Ti$_{2}$BN in Cmcm, orthorhombic / r2SCAN / plasma energy: 3.8 eV / root mean square Fermi speed: 0.39 ×10⁶ m/s / coupling weighted logarithmic mean phonon energy: 35 meV / coupling weighted root mean square phonon energy: 45 meV / lambda times mean square phonon energy: 760 meV² / phonon energy below which half of lambda lies: 32 meV
Sc$_{2}$SbSe in Pmmn, orthorhombic / PBEsol+SOC / plasma energy: 3.3 eV / root mean square Fermi speed: 0.43 ×10⁶ m/s / states of both spins at Fermi level: 0.49 per eV per atom / electron phonon coupling lambda: 0.23 / transport electron phonon coupling: 0.26 / phonon energy below which half of the transport coupling lies: 24 meV
ζ-Fe2N-type W$_{2}$C / PBEsol+SOC / plasma energy: 4.3 eV / root mean square Fermi speed: 0.41 ×10⁶ m/s / coupling weighted logarithmic mean phonon energy: 19 meV / coupling weighted root mean square phonon energy: 32 meV / lambda times mean square phonon energy: 750 meV² / phonon energy below which half of lambda lies: 16 meV
PtSbS in P2$_{1}$3, cubic / PBEsol+SOC / plasma energy: 2.7 eV / root mean square Fermi speed: 0.34 ×10⁶ m/s / coupling weighted logarithmic mean phonon energy: 15 meV / coupling weighted root mean square phonon energy: 20 meV / lambda times mean square phonon energy: 240 meV² / phonon energy below which half of lambda lies: 12 meV
Y$_{3}$RhIn$_{5}$ in P-62m, hexagonal / r2SCAN / plasma energy: 3.1 eV / root mean square Fermi speed: 0.54 ×10⁶ m/s / states of both spins at Fermi level: 0.30 per eV per atom / electron phonon coupling lambda: 0.20 / transport electron phonon coupling: 0.22 / phonon energy below which half of the transport coupling lies: 13 meV
HfTi$_{2}$N$_{3}$ in Immm, orthorhombic / PBEsol+SOC / plasma energy: 7.1 eV / root mean square Fermi speed: 0.72 ×10⁶ m/s / states of both spins at Fermi level: 0.38 per eV per atom / electron phonon coupling lambda: 0.67 / transport electron phonon coupling: 0.91 / phonon energy below which half of the transport coupling lies: 26 meV
HfTa3C4 in Pm-3m / r2SCAN / plasma energy: 7.4 eV / root mean square Fermi speed: 0.93 ×10⁶ m/s / states of both spins at Fermi level: 0.28 per eV per atom / electron phonon coupling lambda: 0.82 / transport electron phonon coupling: 1.10 / phonon energy below which half of the transport coupling lies: 14 meV
LaNi2Al3 in Cmcm / r2SCAN / plasma energy: 3.3 eV / root mean square Fermi speed: 0.41 ×10⁶ m/s / coupling weighted logarithmic mean phonon energy: 18 meV / coupling weighted root mean square phonon energy: 23 meV / lambda times mean square phonon energy: 120 meV² / phonon energy below which half of lambda lies: 17 meV
Ho2Mo2C3 in C2/m / r2SCAN / plasma energy: 2.6 eV / root mean square Fermi speed: 0.30 ×10⁶ m/s / states of both spins at Fermi level: 0.42 per eV per atom / electron phonon coupling lambda: 0.47 / transport electron phonon coupling: 0.51 / phonon energy below which half of the transport coupling lies: 26 meV
Sc$_{6}$Te$_{2}$S in C2/m, monoclinic / PBEsol+SOC / plasma energy: 2.3 eV / root mean square Fermi speed: 0.25 ×10⁶ m/s / states of both spins at Fermi level: 0.66 per eV per atom / electron phonon coupling lambda: 0.29 / transport electron phonon coupling: 0.33 / phonon energy below which half of the transport coupling lies: 19 meV
FeSi-type ZrSb / PBEsol+SOC / plasma energy: 3.7 eV / root mean square Fermi speed: 0.52 ×10⁶ m/s / states of both spins at Fermi level: 0.44 per eV per atom / electron phonon coupling lambda: 0.24 / transport electron phonon coupling: 0.25 / phonon energy below which half of the transport coupling lies: 19 meV
YRhSn in P-62m, hexagonal / PBEsol+SOC / plasma energy: 3.2 eV / root mean square Fermi speed: 0.36 ×10⁶ m/s / coupling weighted logarithmic mean phonon energy: 8.6 meV / coupling weighted root mean square phonon energy: 13 meV / lambda times mean square phonon energy: 93 meV² / phonon energy below which half of lambda lies: 11 meV
SrCu$_{2}$Si$_{2}$ in I4/mmm, tetragonal / r2SCAN / plasma energy: 5.8 eV / root mean square Fermi speed: 0.85 ×10⁶ m/s / states of both spins at Fermi level: 0.31 per eV per atom / electron phonon coupling lambda: 0.30 / transport electron phonon coupling: 0.31 / phonon energy below which half of the transport coupling lies: 18 meV
Ta$_{3}$Si in P4$_{2}$/n, tetragonal / PBEsol / plasma energy (a): 1.7 eV / plasma energy (c): 1.8 eV
LaRh$_{3}$B$_{2}$ in P6/mmm, hexagonal / r2SCAN / plasma energy: 5.2 eV / root mean square Fermi speed: 0.53 ×10⁶ m/s / coupling weighted logarithmic mean phonon energy: 15 meV / coupling weighted root mean square phonon energy: 25 meV / lambda times mean square phonon energy: 530 meV² / phonon energy below which half of lambda lies: 12 meV
LaIrGe$_{3}$ in I4mm, tetragonal / r2SCAN / plasma energy: 3.8 eV / root mean square Fermi speed: 0.63 ×10⁶ m/s / coupling weighted logarithmic mean phonon energy: 15 meV / coupling weighted root mean square phonon energy: 17 meV / lambda times mean square phonon energy: 100 meV² / phonon energy below which half of lambda lies: 14 meV
Sc$_{2}$TiN$_{3}$ in I4/mmm, tetragonal / r2SCAN / plasma energy (a): 5.0 eV / plasma energy (c): 5.0 eV
D019 Ti3Ga in P63/mmc / r2SCAN / plasma energy: 2.5 eV / root mean square Fermi speed: 0.27 ×10⁶ m/s / states of both spins at Fermi level: 0.54 per eV per atom / electron phonon coupling lambda: 0.27 / transport electron phonon coupling: 0.29 / phonon energy below which half of the transport coupling lies: 25 meV
RhGa$_{3}$ in Cmcm, orthorhombic / r2SCAN / plasma energy: 4.4 eV / root mean square Fermi speed: 0.62 ×10⁶ m/s / states of both spins at Fermi level: 0.31 per eV per atom / electron phonon coupling lambda: 0.56 / transport electron phonon coupling: 0.58 / phonon energy below which half of the transport coupling lies: 12 meV
NbP in P-6m2, hexagonal / r2SCAN / plasma energy: 2.2 eV / root mean square Fermi speed: 0.40 ×10⁶ m/s / states of both spins at Fermi level: 0.18 per eV per atom / electron phonon coupling lambda: 0.09 / transport electron phonon coupling: 0.12 / phonon energy below which half of the transport coupling lies: 29 meV
Pt$_{5}$InAs in P4/mmm, tetragonal / PBEsol+SOC / plasma energy: 2.8 eV / root mean square Fermi speed: 0.63 ×10⁶ m/s / states of both spins at Fermi level: 0.12 per eV per atom / electron phonon coupling lambda: 0.10 / transport electron phonon coupling: 0.11 / phonon energy below which half of the transport coupling lies: 10 meV
NiPtCuGa in Pmmm / PBEsol+SOC / plasma energy: 3.7 eV / root mean square Fermi speed: 0.48 ×10⁶ m/s / coupling weighted logarithmic mean phonon energy: 14 meV / coupling weighted root mean square phonon energy: 16 meV / lambda times mean square phonon energy: 41 meV² / phonon energy below which half of lambda lies: 14 meV
Ti3NiAl2N in Fd-3m / r2SCAN / plasma energy: 1.6 eV / root mean square Fermi speed: 0.22 ×10⁶ m/s / states of both spins at Fermi level: 0.27 per eV per atom / electron phonon coupling lambda: 0.18 / transport electron phonon coupling: 0.18 / phonon energy below which half of the transport coupling lies: 30 meV
CrB-type HfAl / PBEsol+SOC / plasma energy (a): 6.2 eV / plasma energy (b): 3.3 eV / plasma energy (c): 3.6 eV